Calculated properties

transition-state theory on r²SCAN+rVV10 gives the reaction Si-Si + CH3OH → Si-OCH3 + H-Si of one molecule with one Si-Si bond in a-Si:H with C_H = 10 at.% (simulation cell: H12Si108) (at one 2.45 Å bond picked for a low transition state, with the attacked Si bonded to 1 H and 3 Si, and the leaving Si to 4 Si at angles of 109°, 119° and 122° to the bond) (remark: not checked against measurements; a learned potential made the glass; some cells of the glass have a lower form; may be several orders of magnitude too high; no tunnelling or back reaction) a log10 of the number of reactions per bond per second at 25 °C when equilibrated with the gas at 1 bar of -7.1.